Computed values

| formula | case | theory | Ru-N distance (bond that the reaction breaks) [Å] | Ru-N Mayer bond order (bond that the reaction breaks) | Si-Si distance (bond that the reaction breaks) [Å] | Si-Si Mayer bond order (bond that the reaction breaks) | Ru-Si distance (bond that the reaction forms) [Å] | Ru-Si Mayer bond order (bond that the reaction forms) |
|---|---|---|---|---|---|---|---|---|
| product complex of the gas-phase reaction Ru(cyclo[CHCHCHCHN])(EtCp) + Si(OH)3(Si(OH)3) → Ru(Si(OH)3)(EtCp) + Si(OH)3(cyclo[NCHCHCHCH]) | singlet; second reactant: a molecular model of an oxygen vacancy, which is an Si-Si bond; surface modeled: silica | ωB97X-D3(BJ) | 3.04 | 0.00 | 3.79 | 0.00 | 2.32 | 0.98 |